DFT results

With PBE+D3(BJ), we obtain for tantalum(IV) telluride (TaTe$_{2}$) [#194] a resistivity times mean free path, ρλ (along c) of 42.81 10⁻¹⁶ Ω m². Calculations on Cu$_{2}$Te$_{2}$Tl [#139] (with the lattice vectors of Cu$_{2}$TlSe$_{2}$) with DFT-PBEsol yield a resistivity times mean free path, ρλ (along c) of 34.48 10⁻¹⁶ Ω m².